Calculated properties

A neutral Bi-on-Cu antisite defect in AgCuBiO₄ (space group Imma) (supercell of 28 atoms) was studied in DFT-r2SCAN, where its density of states within about 0.4 eV of the Fermi energy equals 0.146 states/eV per atom, its spin polarisation in the vicinity of the Fermi level equals -8.61 %, its total spin magnetic moment of the cell equals 3.187 μB and its maximum local spin moment equals 0.630 μB.
Within DFT-PBEsol, a Fe-on-Al substitution (11-fold site) in delta-Al₃Ni₂ (space group P3̄m1) (on 1 of 18 sublattice sites) is found to have a density of states within about 0.4 eV of the Fermi energy of 0.380 states/eV per atom, a spin polarisation in the vicinity of the Fermi level of -11.61 %, a total spin magnetic moment of the cell of 3.191 μB and a maximum local spin moment of 2.720 μB.